Calculated properties

According to GGA-PBEsol, t-HfO$_2$ (+1.6% biaxial strain parallel to (001), zero out-of-plane strain) has a total energy per atom referenced to zero strain of 10.24 meV per atom and a half-trace of the in-plane stress tensor (compression negative) of 9.650 GPa.

According to GGA-PBEsol, Zr$_2$BaSrO$_6$ (P4/mmm, #123) (+1.5% [100] uniaxial strain) has a total energy per atom referenced to zero strain of 2.736 meV per atom and a longitudinal stress in uniaxial tension (+) or compression (−) of 4.200 GPa.

At the PBE+D3(BJ) level, Ga$_8$Se$_5$S$_3$ (Cm, #8) (biaxially strained by -2.4% in the (100) plane) shows a total energy per atom referenced to zero strain of 11.12 meV per atom and a half-trace of the in-plane stress tensor (compression negative) of -3.131 GPa.

According to r2SCAN+rVV10, Ge$_2$SSe (Pm, #6) (biaxially strained by +1% in the (001) plane) has a total energy per atom referenced to zero strain of 1.385 meV per atom and a half-trace of the in-plane stress tensor (compression negative) of 0.945 GPa.

According to PET-MAD-S 1.6 (machine-learned potential), Co$_6$NbW (P4/mmm, #123) (+3.6% biaxial strain parallel to (001), zero out-of-plane strain) has a total energy per atom referenced to zero strain of 48.58 meV per atom and a half-trace of the in-plane stress tensor (compression negative) of 17.57 GPa.

According to PET-MAD-S 1.6 (machine-learned potential), an isolated sheet of ZrHf$_2$S$_6$ (strained +1.5% along both in-plane axes) has a total energy per atom referenced to zero strain of 4.751 meV per atom and a mean in-plane 2D stress (positive = tensile) of 1.271 N/m.

According to PET-OMAD-S (machine-learned potential), Sn$_2$SiGe$_3$ (Cm, #8) (+1.5% [010] uniaxial strain) has a total energy per atom referenced to zero strain of 1.247 meV per atom and a longitudinal stress in uniaxial tension (+) or compression (−) of 1.013 GPa.

According to CHGNet 0.3.0 (machine-learned potential), SiGe3 (P3m1) (+3% biaxial strain in the (0001) plane, other dimensions held) has a total energy per atom referenced to zero strain of 13.49 meV per atom and a half-trace of the in-plane stress tensor (compression negative) of 3.075 GPa.

According to PET-OMat-S (machine-learned potential), Sc2InGaN4 (P21/m) (-2.4% biaxial strain in the (001) plane) has a total energy per atom referenced to zero strain of 17.95 meV per atom and a half-trace of the in-plane stress tensor (compression negative) of -10.88 GPa.

According to GGA-PBEsol, Ge$_3$Si$_3$N$_8$ (R3, #146) (+0.75% [0001] uniaxial strain) has a total energy per atom referenced to zero strain of 0.712 meV per atom and a longitudinal stress in uniaxial tension (+) or compression (−) of 3.094 GPa.

According to CHGNet 0.3.0 (machine-learned potential), Al$_2$YLaS$_6$ (R32, #155) (biaxially strained by -1.2% in the (0001) plane) has a total energy per atom referenced to zero strain of 2.047 meV per atom and a half-trace of the in-plane stress tensor (compression negative) of -1.341 GPa.

At the GGA-PBE level, Nb$_2$TaZr$_2$N$_5$ (Imm2, #44) (+3% [100] uniaxial strain) (remark: doubtful) shows a total energy per atom referenced to zero strain of 9.430 meV per atom.

At the GFN1-xTB (tight binding) level, Pt (Fm$\bar{3}$m, #225) (biaxially strained by -1.2% in the (111) plane) shows a total energy per atom referenced to zero strain of -4.909 meV per atom and a half-trace of the in-plane stress tensor (compression negative) of 2.464 GPa.

According to PET-OMat-S (machine-learned potential), Zn$_4$S$_3$Se (P3m1, #156) (biaxially strained by -2% in the (0001) plane) has a total energy per atom referenced to zero strain of 7.585 meV per atom and a half-trace of the in-plane stress tensor (compression negative) of -2.942 GPa.

According to r²SCAN, Sc5Al3N8 (R-3m) (-4.5% uniaxial strain along [1-100], other dimensions held) has a total energy per atom referenced to zero strain of 33.33 meV per atom and a longitudinal stress in uniaxial tension (+) or compression (−) of -23.64 GPa.

At the LDA level, Zr$_3$HfC$_2$N$_2$ (Cm, #8) (biaxially strained by -3% in the (001) plane) shows a total energy per atom referenced to zero strain of 43.65 meV per atom and a half-trace of the in-plane stress tensor (compression negative) of -20.18 GPa.

At the GGA-PBEsol level, AlInCu$_2$O$_4$ (C2/m, #12) (biaxially strained by +1% in the (010) plane) shows a total energy per atom referenced to zero strain of 2.461 meV per atom and a half-trace of the in-plane stress tensor (compression negative) of 3.513 GPa.

At the PET-OMat-S (machine-learned potential) level, ZrCS (C2/m, #12) (biaxially strained by -2% in the (001) plane) shows a total energy per atom referenced to zero strain of 8.680 meV per atom and a half-trace of the in-plane stress tensor (compression negative) of -4.754 GPa.

At the PET-MAD-S 1.6+D3(BJ) (machine-learned potential) level, WSe3 (P4/ncc) (-1.5% biaxial strain in the (001) plane, other dimensions held) (remark: doubtful: it relaxed to a cell whose proportions differ from the given one's by over 8%) shows a total energy per atom referenced to zero strain of 7.259 meV per atom and a half-trace of the in-plane stress tensor (compression negative) of -2.936 GPa.

At the LDA level, YNbO4 (P21/c) (-1.5% biaxial strain in the (100) plane, other dimensions held) shows a total energy per atom referenced to zero strain of 7.433 meV per atom and a half-trace of the in-plane stress tensor (compression negative) of -6.105 GPa.

At the MACE-MPA-0 (machine-learned potential) level, CuAu-ordered Ga$_2$PAs (P$\bar{4}$m2, #115) (biaxially strained by +0.8% in the (001) plane) shows a total energy per atom referenced to zero strain of 1.053 meV per atom and a half-trace of the in-plane stress tensor (compression negative) of 0.939 GPa.

At the r²SCAN level, Sr$_2$RbCsCl$_6$ (Amm2, #38) (biaxially strained by -0.5% in the (001) plane) shows a total energy per atom referenced to zero strain of 0.186 meV per atom and a half-trace of the in-plane stress tensor (compression negative) of -0.138 GPa.

At the GFN1-xTB (tight binding) level, Co3NiSi8 (Cmmm) (-1% uniaxial strain along [010]) shows a total energy per atom referenced to zero strain of 0.272 meV per atom and a longitudinal stress in uniaxial tension (+) or compression (−) of -0.705 GPa.

According to CHGNet 0.3.0 (machine-learned potential), Cu$_3$TeS$_3$Cl (R3m, #160) (biaxially strained by -2.4% in the (10$\bar{1}$0) plane) has a total energy per atom referenced to zero strain of 2.254 meV per atom and a half-trace of the in-plane stress tensor (compression negative) of -0.756 GPa.